Relaxed structures from a DFT study of Mg on Si's site next to Ti on Si's site in SiC (P63mc); 4H polytype

They can include metastable forms, forms that only their symmetry keeps from distorting, and reference structures, such as a clean host or a free molecule. Many lattices were held, and may come from another functional. Learned potentials proposed many of the starting structures, and made any amorphous part.

A supercell with the defect (48 C, 1 Mg, 46 Si and 1 Ti atoms, net moment 2 μB), relaxed in r2SCAN:
96
Lattice="9.2337 5.3311 0 -9.2337 5.3311 0 0 5.3311 10.0772" pbc="T T T"
Si 1.57 2.66 0.009
Si 4.602 2.669 0.002
Si 3.08 5.334 0.001
Si 6.125 5.313 0.005
Si 0.03 5.369 0.004
Si 1.532 8.005 0.004
Si 0.013 10.651 0.014
C 1.547 2.663 1.894
C -6.157 5.327 1.887
C 0.004 5.335 1.894
C 3.078 5.329 1.89
C 6.152 5.328 1.893
C -4.616 7.995 1.893
C -1.539 7.998 1.888
C 1.538 7.994 1.892
C 4.613 7.993 1.887
C 0.004 10.659 1.9
C -3.076 5.328 1.986
C -1.521 2.659 2.087
Si 0.016 1.771 2.547
Si -4.618 4.436 2.528
Si -1.53 4.447 2.545
Si 1.543 4.44 2.52
Si 4.615 4.44 2.524
Si -6.151 7.101 2.521
Si -3.075 7.11 2.531
Si 0 7.111 2.524
Si 3.079 7.105 2.519
Si 6.152 7.106 2.526
Si -1.539 9.772 2.523
Si 1.543 9.769 2.523
C 1.543 4.438 4.411
C -1.527 4.454 4.444
C -6.154 7.102 4.409
C -3.074 7.12 4.426
C 0.003 7.11 4.416
C 3.08 7.103 4.41
C 6.151 7.108 4.428
C -4.615 9.773 4.415
C -1.537 9.776 4.419
C 1.544 9.768 4.412
C 4.608 9.77 4.42
C 0.02 12.433 4.438
Si -3.083 5.336 5.029
Si 0.011 5.334 5.039
Si 3.078 5.329 5.034
Si -7.686 7.995 5.044
Si -4.623 7.996 5.031
Si -1.535 7.999 5.046
Si 1.545 7.993 5.031
Si 4.612 7.999 5.037
Si 7.702 8.001 5.03
Si -3.078 10.666 5.042
Si 0.009 10.66 5.034
Si 3.077 10.66 5.039
C 0.012 5.33 6.919
C -4.635 7.989 6.902
C -1.536 7.999 6.947
C 1.552 7.99 6.914
C 4.616 8.002 6.917
C -6.16 10.657 6.918
C -3.074 10.676 6.929
C 0.009 10.667 6.906
C 3.075 10.662 6.925
C 6.144 10.661 6.915
C -1.537 13.338 6.917
C 1.538 13.33 6.927
Si -1.54 6.197 7.535
Si -3.112 8.886 7.542
Si 0.026 8.898 7.536
Si 6.153 8.885 7.548
Si -4.637 11.562 7.545
Si -1.514 11.566 7.538
Si 1.54 6.22 7.556
Si -6.16 8.885 7.557
Si 3.08 8.889 7.555
Si 1.542 11.555 7.555
Si 4.611 11.554 7.552
Si 0.001 14.22 7.556
C -3.254 8.883 9.345
C -1.543 5.993 9.382
C 3.093 8.904 9.45
C 6.147 8.868 9.446
C 0.209 9.001 9.382
C 4.604 11.542 9.45
C -4.741 11.618 9.404
C -1.418 11.619 9.394
C 1.57 11.571 9.45
C 1.519 6.224 9.454
C -6.192 8.882 9.45
C 0.009 14.219 9.453
Mg -1.542 8.007 10.048
Ti -3.084 10.668 10.029
Si -6.18 10.659 10.071
Si -1.528 13.342 10.071
Si 4.581 13.326 10.066

A supercell with the defect (48 C, 1 Mg, 46 Si and 1 Ti atoms, net moment 2 μB), relaxed in HSE06:
96
Lattice="9.2337 5.3311 0 -9.2337 5.3311 0 0 5.3311 10.0772" pbc="T T T"
Si 1.579 2.654 0.016
Si 4.601 2.671 0.002
Si 3.079 5.335 0.001
Si 6.118 5.309 0.01
Si 0.032 5.381 0.008
Si 1.532 8.004 0.004
Si 0.02 10.646 0.019
C 1.547 2.661 1.897
C -6.157 5.326 1.887
C 0.005 5.335 1.895
C 3.079 5.329 1.89
C 6.153 5.328 1.895
C -4.615 7.995 1.893
C -1.538 7.998 1.889
C 1.538 7.994 1.893
C 4.615 7.992 1.887
C 0.005 10.659 1.903
C -3.075 5.327 1.982
C -1.517 2.656 2.073
Si 0.014 1.771 2.55
Si -4.618 4.435 2.528
Si -1.529 4.442 2.546
Si 1.543 4.44 2.521
Si 4.615 4.44 2.526
Si -6.15 7.1 2.523
Si -3.074 7.109 2.532
Si 0 7.111 2.525
Si 3.08 7.104 2.519
Si 6.156 7.108 2.528
Si -1.539 9.772 2.524
Si 1.544 9.768 2.525
C 1.543 4.437 4.411
C -1.527 4.454 4.442
C -6.154 7.102 4.41
C -3.074 7.119 4.426
C 0.002 7.11 4.417
C 3.08 7.102 4.411
C 6.15 7.108 4.427
C -4.616 9.773 4.416
C -1.537 9.776 4.42
C 1.544 9.767 4.413
C 4.608 9.769 4.42
C 0.021 12.432 4.438
Si -3.082 5.334 5.027
Si 0.01 5.333 5.038
Si 3.078 5.328 5.034
Si -7.687 7.994 5.044
Si -4.623 7.995 5.031
Si -1.535 8 5.044
Si 1.546 7.993 5.03
Si 4.613 7.998 5.038
Si 7.702 8 5.029
Si -3.079 10.668 5.041
Si 0.01 10.661 5.032
Si 3.078 10.66 5.039
C 0.012 5.331 6.919
C -4.636 7.99 6.902
C -1.537 8 6.949
C 1.552 7.991 6.914
C 4.615 8.003 6.918
C -6.161 10.658 6.919
C -3.075 10.678 6.926
C 0.009 10.668 6.906
C 3.075 10.662 6.926
C 6.143 10.661 6.914
C -1.537 13.338 6.917
C 1.538 13.33 6.928
Si -1.542 6.197 7.524
Si -3.116 8.89 7.538
Si 0.025 8.9 7.523
Si 6.153 8.884 7.548
Si -4.637 11.562 7.544
Si -1.515 11.567 7.537
Si 1.54 6.22 7.556
Si -6.16 8.885 7.558
Si 3.081 8.89 7.555
Si 1.542 11.556 7.554
Si 4.611 11.555 7.552
Si 0 14.219 7.555
C -3.258 8.892 9.343
C -1.543 5.978 9.378
C 6.146 8.869 9.446
C 0.224 9.011 9.377
C -4.739 11.618 9.405
C -1.423 11.617 9.396
C 1.57 11.571 9.45
C 1.519 6.224 9.455
C -6.193 8.883 9.451
C 3.091 8.905 9.45
C 4.603 11.543 9.45
C 0.007 14.22 9.453
Mg -1.551 8.009 10.045
Ti -3.088 10.669 10.028
Si -6.178 10.658 10.071
Si -1.528 13.343 10.071
Si 4.579 13.326 10.067

A supercell with the defect (48 C, 1 Mg, 46 Si and 1 Ti atoms, net moment 2 μB), relaxed in PBEsol:
96
Lattice="9.2337 5.3311 0 -9.2337 5.3311 0 0 5.3311 10.0772" pbc="T T T"
Si 1.566 2.663 0.006
Si 4.605 2.667 0.004
Si 3.078 5.332 0.001
Si 6.13 5.316 0.002
Si 0.03 5.361 0.002
Si 1.528 8.005 0.006
Si 0.007 10.657 0.011
C 1.547 2.663 1.893
C -6.158 5.326 1.887
C 0.005 5.335 1.894
C 3.078 5.329 1.89
C 6.152 5.328 1.892
C -4.616 7.995 1.893
C -1.539 7.999 1.888
C 1.537 7.994 1.893
C 4.611 7.992 1.888
C 0.003 10.659 1.9
C -3.076 5.329 1.98
C -1.523 2.66 2.098
Si 0.017 1.771 2.547
Si -4.62 4.435 2.525
Si -1.529 4.45 2.544
Si 1.542 4.44 2.52
Si 4.615 4.44 2.523
Si -6.152 7.1 2.52
Si -3.075 7.112 2.529
Si 0 7.111 2.524
Si 3.077 7.104 2.519
Si 6.15 7.105 2.525
Si -1.539 9.773 2.522
Si 1.542 9.769 2.523
C 1.544 4.438 4.411
C -1.527 4.456 4.445
C -6.154 7.102 4.408
C -3.074 7.121 4.423
C 0.003 7.11 4.414
C 3.08 7.102 4.41
C 6.15 7.108 4.429
C -4.615 9.773 4.414
C -1.536 9.776 4.417
C 1.544 9.767 4.412
C 4.608 9.77 4.418
C 0.022 12.433 4.44
Si -3.083 5.338 5.028
Si 0.012 5.336 5.039
Si 3.079 5.328 5.034
Si -7.684 7.995 5.045
Si -4.622 7.995 5.029
Si -1.534 7.999 5.046
Si 1.545 7.993 5.031
Si 4.611 7.999 5.037
Si 7.702 8.001 5.026
Si -3.078 10.665 5.039
Si 0.009 10.659 5.034
Si 3.076 10.66 5.039
C 0.013 5.331 6.919
C -4.635 7.989 6.901
C -1.535 7.999 6.944
C 1.552 7.988 6.912
C 4.616 8.001 6.917
C -6.159 10.656 6.918
C -3.073 10.676 6.925
C 0.008 10.666 6.906
C 3.075 10.661 6.925
C 6.143 10.662 6.913
C -1.538 13.338 6.916
C 1.539 13.33 6.929
Si -1.541 6.199 7.542
Si -3.109 8.885 7.537
Si 0.028 8.897 7.544
Si 6.154 8.886 7.549
Si -4.633 11.559 7.546
Si -1.514 11.565 7.537
Si 1.542 6.22 7.557
Si -6.158 8.884 7.559
Si 3.079 8.888 7.556
Si 1.541 11.553 7.557
Si 4.61 11.554 7.552
Si 0 14.22 7.557
C -3.26 8.89 9.346
C -1.545 6.006 9.385
C 3.097 8.901 9.45
C 6.146 8.868 9.445
C 0.204 8.997 9.383
C 4.603 11.541 9.449
C -4.734 11.612 9.406
C -1.419 11.619 9.394
C 1.522 6.223 9.454
C -6.194 8.88 9.45
C 1.57 11.572 9.45
C 0.008 14.22 9.453
Ti -3.078 10.669 10.03
Mg -1.539 8.012 10.055
Si -6.179 10.656 10.072
Si -1.53 13.344 10.071
Si 4.576 13.324 10.069

A supercell with the defect (48 C, 1 Mg, 46 Si and 1 Ti atoms, net moment 2 μB), relaxed in RPBE:
96
Lattice="9.2337 5.3311 0 -9.2337 5.3311 0 0 5.3311 10.0772" pbc="T T T"
Si 1.567 2.662 0.006
Si 4.604 2.668 0.003
Si 3.079 5.333 0.001
Si 6.128 5.315 0.002
Si 0.031 5.363 0.002
Si 1.529 8.005 0.005
Si 0.008 10.656 0.011
C 1.547 2.663 1.893
C -6.158 5.326 1.886
C 0.005 5.335 1.894
C 3.078 5.329 1.89
C 6.152 5.328 1.892
C -4.616 7.995 1.893
C -1.539 7.999 1.888
C 1.537 7.994 1.893
C 4.612 7.992 1.887
C 0.003 10.66 1.9
C -3.076 5.329 1.988
C -1.522 2.66 2.096
Si 0.018 1.771 2.547
Si -4.62 4.435 2.528
Si -1.529 4.45 2.547
Si 1.542 4.44 2.52
Si 4.615 4.44 2.524
Si -6.152 7.101 2.52
Si -3.075 7.112 2.531
Si 0 7.111 2.524
Si 3.078 7.104 2.519
Si 6.15 7.105 2.526
Si -1.539 9.773 2.523
Si 1.542 9.769 2.523
C 1.544 4.438 4.411
C -1.526 4.456 4.446
C -6.154 7.102 4.408
C -3.074 7.121 4.425
C 0.002 7.111 4.414
C 3.08 7.102 4.409
C 6.15 7.108 4.429
C -4.615 9.773 4.414
C -1.537 9.776 4.417
C 1.544 9.767 4.411
C 4.608 9.77 4.419
C 0.021 12.433 4.439
Si -3.083 5.338 5.027
Si 0.012 5.336 5.039
Si 3.079 5.328 5.034
Si -7.685 7.995 5.045
Si -4.623 7.996 5.029
Si -1.534 8 5.047
Si 1.545 7.993 5.03
Si 4.611 7.999 5.037
Si 7.702 8.001 5.026
Si -3.078 10.665 5.04
Si 0.009 10.659 5.033
Si 3.076 10.661 5.039
C 0.013 5.331 6.919
C -4.636 7.989 6.901
C -1.535 7.999 6.946
C 1.552 7.989 6.913
C 4.616 8.001 6.917
C -6.159 10.656 6.917
C -3.073 10.675 6.927
C 0.009 10.666 6.905
C 3.074 10.661 6.925
C 6.143 10.662 6.913
C -1.538 13.338 6.915
C 1.538 13.33 6.928
Si -1.541 6.198 7.54
Si -3.11 8.884 7.538
Si 0.028 8.897 7.542
Si 6.154 8.886 7.548
Si -4.634 11.56 7.545
Si -1.514 11.566 7.536
Si 1.542 6.22 7.556
Si -6.159 8.884 7.558
Si 3.079 8.888 7.556
Si 1.541 11.554 7.556
Si 4.61 11.554 7.552
Si 0 14.22 7.556
C -3.255 8.881 9.345
C -1.545 6.003 9.384
C -6.193 8.881 9.45
C 3.095 8.903 9.449
C 6.146 8.867 9.445
C 0.203 8.998 9.383
C 4.603 11.541 9.448
C -4.739 11.614 9.404
C -1.416 11.621 9.393
C 1.571 11.572 9.45
C 1.52 6.224 9.453
C 0.008 14.22 9.452
Ti -3.078 10.667 10.032
Mg -1.537 8.007 10.056
Si -6.18 10.657 10.071
Si -1.529 13.345 10.07
Si 4.577 13.323 10.068
